DFT results

We ran r2SCAN+rVV10 on RbNaWS4 (space group P21/m, No. 11) and found that its heat of formation is -1.07 eV atom⁻¹.
When K3Cu2ZnF9 (space group P-3m1, No. 164) is calculated with r2SCAN, the heat of formation is -2.52 eV atom⁻¹.
When PtTe5 (space group Cmmm, No. 65) is calculated with r2SCAN+rVV10, the heat of formation is -0.13 eV atom⁻¹.
When Ba4Fe3Se10 (space group P21/c, No. 14) is calculated with r2SCAN+rVV10, the heat of formation is -1.34 eV atom⁻¹.
We ran r2SCAN+rVV10 on C10H12BrNO4 (space group P-1, No. 2) and found that its heat of formation is -0.20 eV atom⁻¹.
When YbCu3Fe4O12 (space group Im-3, No. 204) is calculated with r2SCAN+U, the heat of formation is -1.54 eV atom⁻¹.
When Co8Cu (space group I4/mmm, No. 139) is calculated with r2SCAN, the heat of formation is 0.05 eV atom⁻¹.
When Y2Cu2Ga (space group Immm, No. 71) is calculated with r2SCAN, the heat of formation is -0.41 eV atom⁻¹.
When AgInF4 (space group Cmmm, No. 65) is calculated with r2SCAN, the heat of formation is -2.21 eV atom⁻¹.
When La7Ni2Te2 (space group Imm2, No. 44) is calculated with r2SCAN, the heat of formation is -0.73 eV atom⁻¹.
When ZnSnSbP (space group I212121, No. 24) is calculated with r2SCAN+rVV10, the heat of formation is -0.12 eV atom⁻¹.
When Ba7Au4Zn (space group Cm, No. 8) is calculated with r2SCAN, the heat of formation is -0.53 eV atom⁻¹.
When MgAl2Se4 (space group P-42m) is calculated with r2SCAN+rVV10, the heat of formation is -1.13 eV atom⁻¹.
We ran r2SCAN on CeY3N4 (space group P2/c, No. 13) and found that its heat of formation is -1.88 eV atom⁻¹.
When Li2W2O7 (space group P-1, No. 2) is calculated with r2SCAN, the heat of formation is -2.38 eV atom⁻¹.
When CaMg7Cu5 (space group Imm2, No. 44) is calculated with r2SCAN, the heat of formation is -0.07 eV atom⁻¹.
When Cu6MgOF11 (space group P1, No. 1) is calculated with r2SCAN+U, the heat of formation is -1.93 eV atom⁻¹.
When La5PtGe2 (space group Pbam, No. 55) is calculated with r2SCAN, the heat of formation is -0.91 eV atom⁻¹.
When FeNi14Al (space group Amm2, No. 38) is calculated with r2SCAN, the heat of formation is -0.07 eV atom⁻¹.
When Ag6ZnAl2 (space group C2/c, No. 15) is calculated with r2SCAN, the heat of formation is -0.01 eV atom⁻¹.
When Cs3Fe2Cl9 (space group P63/mmc) is calculated with r2SCAN+U+rVV10, the heat of formation is -1.70 eV atom⁻¹.
We ran r2SCAN on Sc3Pd2AuIn3 (space group P-62m, No. 189) and found that its heat of formation is -0.77 eV atom⁻¹.
When ordered Hf0.75Zr0.25Bi (space group Pmmn, No. 59) is calculated with r2SCAN+rVV10, the heat of formation is -0.29 eV atom⁻¹.
When Mg3Ni4Al (space group P4/mmm, No. 123) is calculated with r2SCAN, the heat of formation is -0.25 eV atom⁻¹.
We ran r2SCAN+U on K3Mn4F12 (space group Im-3m, No. 229) and found that its heat of formation is -3.00 eV atom⁻¹.
When La2Pd4GaSn3 (space group P-4m2) is calculated with r2SCAN, the heat of formation is -0.86 eV atom⁻¹.
When YPd12B4 (space group Im-3, No. 204) is calculated with r2SCAN, the heat of formation is -0.38 eV atom⁻¹.
When LiPa4O10 (space group I4/m) is calculated with r2SCAN, the heat of formation is -3.74 eV atom⁻¹.
When SrPd4SbAs2 (space group P4/mmm, No. 123) is calculated with r2SCAN, the heat of formation is -0.67 eV atom⁻¹.
We ran r2SCAN on Li4Dy3TmS8 (space group R-3m, No. 166) and found that its heat of formation is -2.13 eV atom⁻¹.
When Fr3NpF6 (space group C2/m, No. 12) is calculated with r2SCAN, the heat of formation is -3.33 eV atom⁻¹.
When GaV4Te8 (space group F-43m, No. 216) is calculated with r2SCAN+rVV10, the heat of formation is -0.53 eV atom⁻¹.